{"compound": "an O vacancy with added F near the interface of amorphous HfO2 on amorphous In2O3", "system": "0.6 Å into the amorphous In2O3 from interface 1", "method": "r2SCAN", "remark": "one site in one model; a lower state of another sort isn't counted; a lower structure may be missing; not checked against measurements", "F dissociation energy to interstitial F 5.8 Å into a-In2O3, E_F at the VBM of a-In2O3 [eV]": 1.40}